Computed values

Compound; Symmetry; System; Method; Workfunction [eV]
BaAg; Pnma; (210)-oriented surface; r²SCAN; 2.42